Y<sub>5</sub>Pd<sub>4</sub>Ge<sub>6</sub> (Immm) by DFT-r2SCAN -> C<sub>abs</sub>/V of a small sphere in water (400–700 nm) 13 μm²/μm³, C<sub>abs</sub>/V of a small sphere in water (700–1350 nm) 5.4 μm²/μm³